Calculated properties

## GaAlAsSb in Pmc2_1, orthorhombic, (110) slab, slab thickness = 14.4 Å
hybrid DFT (HSE06) results
mean distance to the nearest neighbour: 2.491 Å
distance between the film's outermost nuclei: 12.82 Å
shortest distance between two atoms: 2.362 Å

## Ba4SiCl4 in C2/m, monoclinic, (110) slab, slab thickness = 13.2 Å
hybrid DFT (HSE06) results
mean distance to the nearest neighbour: 3.061 Å
distance between the film's outermost nuclei: 12.63 Å
shortest distance between two atoms: 2.947 Å

## TaW6 in R-3, rhombohedral, (10-10) slab, slab thickness = 3.4 Å
DFT (r2SCAN) results
mean distance to the nearest neighbour: 2.529 Å
distance between the film's outermost nuclei: 2.604 Å
shortest distance between two atoms: 2.442 Å

## monoclinic VTe2 in C2/m, sheet, 1 layer
rVV10 results
mean distance to the nearest neighbour: 2.735 Å
height between the outermost atoms: 3.459 Å
lattice constant a: 3.688 Å
lattice constant b: 19.15 Å

## NiSn4 in P4/nbm, tetragonal, (100) slab, slab thickness = 12.5 Å
DFT-PBEsol results
mean distance to the nearest neighbour: 2.580 Å
distance between the film's outermost nuclei: 11.55 Å
shortest distance between two atoms: 2.513 Å

## Rb2KTcO4 in I-4, tetragonal, (100) slab, slab thickness = 9.5 Å
DFT (r2SCAN) results
mean distance to the nearest neighbour: 2.161 Å
distance between the film's outermost nuclei: 8.535 Å
shortest distance between two atoms: 1.777 Å

## Pt4Cu3 in I4/mmm, (100) surface, 4.1 Å film
DFT (r2SCAN) results
mean distance to the nearest neighbour: 2.519 Å
distance between the film's outermost nuclei: 2.671 Å
shortest distance between two atoms: 2.385 Å

## CaIr2Sn2 in P4/nmm, tetragonal, (110) slab, slab thickness = 6.5 Å
DFT (r2SCAN) results
mean distance to the nearest neighbour: 2.679 Å
distance between the film's outermost nuclei: 4.858 Å
shortest distance between two atoms: 2.559 Å

## K3Cl2I in P-3m1, trigonal, (11-20) slab, slab thickness = 11.4 Å
hybrid DFT (HSE06) results
mean distance to the nearest neighbour: 3.168 Å
distance between the film's outermost nuclei: 10.04 Å
shortest distance between two atoms: 3.072 Å

## Ni3Sn2 in R-3m, rhombohedral, (10-11) slab, slab thickness = 4.4 Å
DFT (r2SCAN) results
mean distance to the nearest neighbour: 2.444 Å
distance between the film's outermost nuclei: 3.525 Å
shortest distance between two atoms: 2.349 Å

## zircon-type HoCrO4, (100) slab, slab thickness = 10.7 Å
DFT-PBEsol results
remark: doubtful
mean distance to the nearest neighbour: 1.770 Å
distance between the film's outermost nuclei: 9.651 Å
shortest distance between two atoms: 1.634 Å

## Cr2Mn, (0001) thin film, thickness ≈ 12 Å, indexed as {111} in the underlying cubic cell, V substituted for the outermost Cr
DFT-PBEsol results
mean distance to the nearest neighbour: 2.337 Å
height between the outermost atoms: 11.08 Å
distance from a replaced site to the nearest atom of the rest of the film: 2.329 Å

## Mg5Pt6Al in Immm, orthorhombic, (001) slab, slab thickness = 12.4 Å
DFT (r2SCAN) results
mean distance to the nearest neighbour: 2.645 Å
distance between the film's outermost nuclei: 11.09 Å
shortest distance between two atoms: 2.526 Å

## Ca2MnI6 in R-3, rhombohedral, two-dimensional structure, 1-layer
r2SCAN+rVV10 results
mean distance to the nearest neighbour: 2.976 Å
height between the outermost atoms: 3.462 Å
lattice constant a: 7.551 Å

## NiAs-type NbS in P63/mmc, (10-10) surface, 16.9 Å film
DFT (r2SCAN) results
mean distance to the nearest neighbour: 2.463 Å
distance between the film's outermost nuclei: 16.25 Å
shortest distance between two atoms: 2.355 Å

## TaNbCN in P3m1, trigonal, (11-20) slab, slab thickness = 7.4 Å
DFT (r2SCAN) results
mean distance to the nearest neighbour: 2.131 Å
distance between the film's outermost nuclei: 5.785 Å
shortest distance between two atoms: 2.002 Å

## Co2Ni3 in I4/mmm, (001) surface, 17.5 Å film
DFT (r2SCAN) results
mean distance to the nearest neighbour: 2.428 Å
distance between the film's outermost nuclei: 15.87 Å
shortest distance between two atoms: 2.412 Å

## vacancy-ordered double perovskite Rb2HfCl6 in Fm-3m, (111) surface, 5.8 Å film
hybrid DFT (HSE06) results
mean distance to the nearest neighbour: 2.672 Å
distance between the film's outermost nuclei: 2.819 Å
shortest distance between two atoms: 2.458 Å

## CuB2C8N8 in C2/m, sheet, 1 layer
r2SCAN+D3(BJ) results
mean distance to the nearest neighbour: 1.237 Å
height between the outermost atoms: 9.821 Å
lattice constant a: 7.161 Å
lattice constant b: 13.20 Å

## BaRh2Zn2 in I4/mmm, tetragonal, (100) slab, slab thickness = 4.5 Å
DFT (r2SCAN) results
mean distance to the nearest neighbour: 2.536 Å
distance between the film's outermost nuclei: 2.895 Å
shortest distance between two atoms: 2.446 Å

## Pb2CdSnTe4 in P4mm, tetragonal, (110) slab, slab thickness = 9.5 Å
DFT (r2SCAN) results
mean distance to the nearest neighbour: 3.018 Å
distance between the film's outermost nuclei: 6.581 Å
shortest distance between two atoms: 2.890 Å

## BaSnS3 in Pnma, orthorhombic, (010) slab, slab thickness = 3.9 Å
hybrid DFT (HSE06) results
mean distance to the nearest neighbour: 2.516 Å
distance between the film's outermost nuclei: 3.404 Å
shortest distance between two atoms: 2.348 Å

## Sc3RuCo2Sn3 in P-62m, hexagonal, (10-10) slab, slab thickness = 6.4 Å
DFT-PBEsol results
mean distance to the nearest neighbour: 2.602 Å
distance between the film's outermost nuclei: 4.810 Å
shortest distance between two atoms: 2.537 Å

## WSnS4 in Pmmn, orthorhombic, two-dimensional structure, 2 monolayers
r2SCAN+rVV10 results
mean distance to the nearest neighbour: 2.444 Å
height between the outermost atoms: 9.093 Å
mean spacing of the layers: 5.994 Å